r2SCAN+rVV10 gives a gain peak (mostly the symmetric C-H stretch of CH3 bonded to N) in the infrared difference spectrum (after less before, reacting groups only, field normal to the surface, 20 cm-1 line width) of the step SiMe3(NMe2) → SiMe3* + NMe2* on clean low-quartz SiO2(0001) terminated by siloxane bridges (1.4 nm² supercell) (remark: such values missed their lab check in r2SCAN+rVV10; the product may have lower forms) a harmonic vibrational frequency of 2981 1/cm.